Calculated properties

[PBEsol on HSE06 geometries] monoclinic zirconium oxide (P2₁/c, monoclinic), iron substitutional on zirconium, charge -2, spin 2, about C1 symmetry, nucleus: O with 3 Zr at 2.10 to 2.18 Å, 2.47 Å from the atom with the most spin: ¹⁷O A_iso = -5.49 MHz, electron–nuclear dipolar coupling constant T for ¹⁷O (A∥ = A_iso + 2T) = -1.62 MHz, eQV_zz/h at the ¹⁷O nucleus = 0.94 MHz, spin density integrated over the atom's Voronoi cell = 0.034 electrons
[PBEsol on HSE06 geometries] α-Al2O3 (R-3c), La on Al's site next to Y on Al's site, charge +2, spin 1, about C1 symmetry, nucleus: O with 3 Al at 1.87 to 2.01 Å and 1 O at 2.11 Å, with the most spin: ¹⁷O A_iso = -16.4 MHz, electron–nuclear dipolar coupling constant T for ¹⁷O (A∥ = A_iso + 2T) = -35.4 MHz, eQV_zz/h at the ¹⁷O nucleus = -6.34 MHz, spin density integrated over the atom's Voronoi cell = 0.441 electrons
[r2SCAN on HSE06 geometries] ordered Hf₀.₅Zr₀.₅O₂ (Pc, monoclinic), complex formed by a scandium substitutional on hafnium and a strontium substitutional on hafnium, polar orthorhombic phase, Hf and Zr in alternate (001) planes, charge 0, spin 1/2, about C1 symmetry, nucleus: O with 1 O at 2.08 Å, 1 Hf at 2.10 Å, 1 Zr at 2.12 Å and 1 Sr at 2.32 Å, with the most spin (remark: a lower, rearranged state exists; in a test radical the isotropic part was over 25% off the all-electron value): ¹⁷O A_iso = -87.5 MHz, electron–nuclear dipolar coupling constant T for ¹⁷O (A∥ = A_iso + 2T) = -92.4 MHz
[HSE06] HfO2 (Pca21), La on Hf's site next to interstitial H, charge +1, spin 1/2, about C1 symmetry, nucleus: O with 1 O at 2.07 Å and 4 Hf at 2.21 to 2.29 Å, 2.07 Å from the atom with the most spin (remark: a lower, rearranged state exists; the electron may be partly the host's own): ¹⁷O A_iso = -70.6 MHz, electron–nuclear dipolar coupling constant T for ¹⁷O (A∥ = A_iso + 2T) = -65.5 MHz, eQV_zz/h at the ¹⁷O nucleus = -6.30 MHz, η = 0.25, spin density integrated over the atom's Voronoi cell = 0.397 electrons, site-projected net spin of s character (PAW sphere) = 0.011 electrons
[HSE06] α-quartz SiO2 (P3221), C on Si's site next to interstitial Na, charge 0, spin 1/2, about C1 symmetry, nucleus: O with 1 C at 1.37 Å, 1 Si at 1.65 Å and 1 Na at 2.77 Å, 1.37 Å from the atom with the most spin: ¹⁷O A_iso = -6.27 MHz, electron–nuclear dipolar coupling constant T for ¹⁷O (A∥ = A_iso + 2T) = -16.3 MHz, eQV_zz/h at the ¹⁷O nucleus = -9.10 MHz, η = 0.48, spin density integrated over the atom's Voronoi cell = 0.084 electrons, site-projected net spin of s character (PAW sphere) = 0.001 electrons
[r2SCAN on HSE06 geometries] anatase titanium(IV) oxide (I4₁/amd, tetragonal), complex formed by a nitrogen substitutional on oxygen and an yttrium substitutional on titanium, charge -1, spin 1/2, about C2v symmetry, nucleus: O with 3 Ti at 1.92 to 1.99 Å, 2.7 Å from the atom with the most spin, mean of 4 alike (remark: this charge is never the stable one; in a test radical the isotropic part was over 25% off the all-electron value): ¹⁷O A_iso = -14.9 MHz, electron–nuclear dipolar coupling constant T for ¹⁷O (A∥ = A_iso + 2T) = -7.19 MHz
[PBEsol on HSE06 geometries] tetragonal strontium titanium oxide (I4/mcm, tetragonal), cobalt substitutional on titanium, charge +1, spin 1, about C1 symmetry, nucleus: O with 1 Co at 1.75 Å, 1 Ti at 2.27 Å and 4 Sr at 2.66 to 2.83 Å, 1.75 Å from the atom with the most spin (remark: a lower, rearranged state exists; some of the distortion may be the host's own): ¹⁷O A_iso = -6.90 MHz, electron–nuclear dipolar coupling constant T for ¹⁷O (A∥ = A_iso + 2T) = 14.3 MHz, eQV_zz/h at the ¹⁷O nucleus = -3.83 MHz, spin density integrated over the atom's Voronoi cell = 0.357 electrons